1. a-InGaZnO4 model prepared by cooling at 3 K/ps, H atom (neighbours Zn at 1.81 Å (which has 4 O), In at 1.89 Å (5 O); nearest O at 2.72 and 2.76 Å) at an O vacancy holding one H (charge +1; as H on metal; the missing O was bonded to 2 In, 1 Ga and 1 Zn; nearest metals In at 2.1 Å, Zn at 2.2 Å, Ga at 2.2 Å, In at 2.8 Å and Ga at 3.3 Å): LAK on r²SCAN geometries (remark: such values missed their lab check, which had only other elements; a learned potential made the glass; includes a lasting rearrangement of the glass) quadrupole coupling C_Q of ²H 0.055 MHz, field-gradient asymmetry η 0.22